First-principles data

AuCu3-type YIn3 (space group Pm-3m)
functional: r²SCAN+D3(BJ)
remark: doubtful
DOS within ~0.4 eV of E_F: 0.357 states/eV per atom

Zr4VC5 (space group R-3m)
functional: vdW-DF
DOS within ~0.4 eV of E_F: 0.281 states/eV per atom

hexagonal BSi2Ti6 (space group P-62m), neutral Ti-site vacancy (V_{Ti}) (11-fold site), 27 atoms per supercell
functional: DFT-PBE
DOS within ~0.4 eV of E_F: 0.901 states/eV per atom

TaMo5 (space group Cmmm), Pb substituting for Mo (next to 4 Mo and 4 Ta), 20% Pb
functional: DFT-PBEsol
DOS within ~0.4 eV of E_F: 0.862 states/eV per atom

hexagonal CaCuP (space group P63/mmc), Pb replacing Cu (Pb_{Cu}), 1-in-8 replacement
functional: DFT-r2SCAN
DOS within ~0.4 eV of E_F: 0.259 states/eV per atom

tetragonal FeGa2N2Ni5 (space group I4/mmm)
functional: DFT (LDA)
DOS within ~0.4 eV of E_F: 0.559 states/eV per atom
spin polarization around the Fermi energy: -6.28 %
maximum atom-resolved spin moment: 1.830 Bohr magnetons

orthorhombic Ag9AuBi2 (space group Cmmm)
functional: DFT-PBEsol
DOS within ~0.4 eV of E_F: 0.293 states/eV per atom

Hf2Zr6C3N5 (space group C2)
functional: PBE+rVV10L
DOS within ~0.4 eV of E_F: 0.256 states/eV per atom

monoclinic MoS4Ta (space group C2/m)
functional: DFT-PBE
remark: doubtful
DOS within ~0.4 eV of E_F: 0.423 states/eV per atom

HfGa2-type Al2Ti, neutral interstitial C atom (C_{i}), 24 atoms per supercell
functional: DFT-PBE
DOS within ~0.4 eV of E_F: 0.463 states/eV per atom

Mn3Ir2Al3 (space group P-6m2), Zn substituting for Al (9-fold site), 8.33% Zn
functional: optB88-vdW
DOS within ~0.4 eV of E_F: 0.543 states/eV per atom
total magnetization of the cell: 40.97 Bohr magnetons
maximum atom-resolved spin moment: 3.401 Bohr magnetons

cubic CSi7 (space group P-43m)
functional: DFT-PBEsol
DOS within ~0.4 eV of E_F: 0.102 states/eV per atom
Hill shear modulus: 69.73 GPa
Young's modulus E in the Hill approximation: 172.8 GPa
mixing energy relative to Si and C in the Fd-3m structure: 172.0 meV per atom
Poisson's ratio (Voigt–Reuss–Hill average): 0.239
empirical Vickers hardness estimate: 10.53 GPa